Calculated properties

Formula & Symmetry & System & Functional & Remark & Result \\
\hline
monoclinic hafnia & - & F on the O site complexed with Ba on the Hf site, charge 0, spin 1/2, on the O site with 3 Hf at a mean 2.08 Å, about C1 symmetry, nucleus: O with 3 Hf at 2.05 to 2.11 Å, 2.66 Å from the atom with the most spin & HSE06 & this charge is never the stable one & spin-up minus spin-down p occupation in the atom's PAW sphere 0.019 electrons \\
α-phase Ga$_{2}$O$_{3}$ (R-3c) where Ce occupies 1.56% of the Ga sites, dopant density 6.5 × 10²⁰ cm⁻³ & - & periodic array of neutral dopants, at the undoped r2SCAN lattice, no spin-orbit coupling & TASK on r2SCAN geometries & not checked against measurements; dopant states pin the Fermi level, so the carrier count is an estimate & theoretical centre of gravity of the majority-spin impurity band in the band gap above the top of the valence band 0.16 eV; theoretical bottom of the majority-spin impurity band in the band gap, measured from the valence band maximum 0.14 eV; theoretical highest energy of the dopant-induced gap band in the majority spin channel with respect to the VBM 0.18 eV; electron occupancy of the in-gap impurity band in the majority-spin channel 100 %; Ce-projected weight of the in-gap impurity band (majority spin) 7 %; fraction of the majority-spin in-gap impurity band localized on the nearest neighbors of Ce 46 % \\
amorphous In-Zn-O with In:Zn = 1:2 & - & O atom (bonded to 3 In and 1 Zn; 2.44 Å from the defect) at an O vacancy (charge 0; the missing O was bonded to 1 In and 3 Zn; nearest metals Zn at 1.5 Å, Zn at 1.7 Å, Zn at 1.8 Å, In at 2.8 Å and In at 2.9 Å) & HSE06 on r2SCAN geometries & such values missed their lab check; a learned potential made the glass; the sign means little, as η is near 1 & C_Q(¹⁷O) 2.93 MHz \\
rutile titanium dioxide & P4$_{2}$/mnm & Hg on the Ti site, net spin 1 μB at charge +1 and 0 μB at charge 0 & HSE06 & one charge is never the lowest (negative U); depends on the cell's size; the host also self-traps holes; such barriers missed their lab check, and real ones can be far lower & classical h⁺ capture barrier (CCD curve crossing, q$_{initial}$ = 0) 0.00 eV; Marcus-theory energy barrier to hole capture, initial charge 0 0.00 eV \\